| crystal | system | theory | remark | result |
|---|---|---|---|---|
| the aqueous cleavage of the Si-N bond of Si(NH2)3-N(SiH3)2 (a cluster model of silicon nitride) by water (helped by H2SO4) | 3 further explicit waters, etchant at 1 mol/L, its parts already together, associative path | LC-ωPBE-D3(BJ)/SMD//B3LYP-D4 | this method missed its lab check | Gibbs energy of the reactant complex relative to the separated reactants (25 °C) -27.6 kJ/mol; Gibbs energy of the first transition state relative to the separated reactants (Si-O forms, 25 °C) -21.7 kJ/mol; Gibbs energy of the first intermediate relative to the separated reactants (adduct, 25 °C) -48.6 kJ/mol; Gibbs energy of the second intermediate relative to the separated reactants (adduct, 25 °C) -96.1 kJ/mol; Gibbs energy of the third transition state relative to the separated reactants (H transfer, 25 °C) -52.5 kJ/mol; Gibbs energy of the third intermediate relative to the separated reactants (adduct, 25 °C) -52.1 kJ/mol |
| the aqueous cleavage of the Si-C bond of Si(OH)F2-CH3 (a cluster model of a low-k organosilicate) by OH⁻ | 3 further explicit waters, etchant at 1 mol/L, associative path | r2SCAN-D4/SMD//B3LYP-D4 | this method missed its lab check | Gibbs energy of the reactant complex relative to the separated reactants (25 °C) -24.7 kJ/mol; Gibbs energy of the first transition state relative to the separated reactants (Si-O forms and 2 H transfers, 25 °C) 31.9 kJ/mol; Gibbs energy of the intermediate relative to the separated reactants (adduct, 25 °C) -24.9 kJ/mol; Gibbs energy of the second transition state relative to the separated reactants (Si-C breaks and 2 H transfers, 25 °C) 107.5 kJ/mol; Gibbs energy of the product complex relative to the separated reactants (25 °C) -132.4 kJ/mol |
| HF/HCl-induced Ge–Si scission in Ge(SiH3)(OH)2-SiH3 (a cluster mimicking SiGe) in aqueous medium | 3 further explicit waters, etchant at 1 mol/L, its parts already together, associative path | LC-ωPBE-D3(BJ)/SMD//B3LYP-D4 | this method missed its lab check | Gibbs energy of the reactant complex relative to the separated reactants (25 °C) 8.5 kJ/mol; Gibbs energy of the first transition state relative to the separated reactants (Ge-F forms and H transfer, 25 °C) 25.9 kJ/mol; Gibbs energy of the intermediate relative to the separated reactants (adduct, 25 °C) 4.6 kJ/mol; Gibbs energy of the second transition state relative to the separated reactants (Ge-Si breaks and H transfer, 25 °C) 161.4 kJ/mol; Gibbs energy of the product complex relative to the separated reactants (25 °C) -17.8 kJ/mol |
| Ge-H bond breaking on germanium with H2O as the attacking species (GeH(GeH3)(OH)-H cluster, aq.) | 3 further explicit waters, in pure water, direct path with no adduct | LC-ωPBE-D3(BJ)/SMD//B3LYP-D4 | this method missed its lab check | Gibbs energy of the reactant complex relative to the separated reactants (25 °C) 14.8 kJ/mol; Gibbs energy of the transition state relative to the separated reactants (Ge-O forms, Ge-H breaks and 3 H transfers, 25 °C) 163.3 kJ/mol; Gibbs energy of the product complex relative to the separated reactants (25 °C) -0.2 kJ/mol |